First-principles data

formula & symmetry & method & remark & highest Γ-point phonon frequency [cm-1] \\
\hline
Ga$_{4}$Bi$_{3}$N & Pm$\bar{3}$m & PBEsol & without LO-TO splitting & 179 \\
Mg$_{4}$Pt$_{2}$PdAg & R$\bar{3}$m & PBEsol & without LO-TO splitting & 298 \\
Fe$_{3}$Ni$_{5}$ & Cmmm & EAM (force field) & without LO-TO splitting & 308 \\
KLuTe2 & R-3m & PBEsol & without LO-TO splitting & 147 \\
Sr$_{2}$CdAl$_{7}$ & P$\bar{4}$m2 & r²SCAN & without LO-TO splitting & 368 \\
Sn$_{3}$Zn$_{4}$S$_{3}$Se$_{4}$ & R3m & PET-OMat-S (machine-learned potential) & doubtful: it relaxed to a cell whose proportions differ from the given one's by over 8%; without LO-TO splitting & 304 \\
ReFe$_{2}$Al & F$\bar{4}$3m & SevenNet-0 (machine-learned potential) & without LO-TO splitting & 357 \\
Pt$_{2}$ZnPb$_{2}$ & P$\bar{3}$m1 & HSE06 & without LO-TO splitting & 187 \\
BaSrCa$_{4}$P$_{2}$As$_{2}$ & I4mm & PBEsol & without LO-TO splitting & 333 \\
C18H10Cl2 & P-1 & rVV10 & without LO-TO splitting & 3123 \\
Ti2PtAl3 & P63/mmc & EAM (force field) & doubtful: it relaxed to a cell whose proportions differ from the given one's by over 8%; without LO-TO splitting & 422 \\
YOs$_{2}$GeP & I4mm & HSE06 & without LO-TO splitting & 418 \\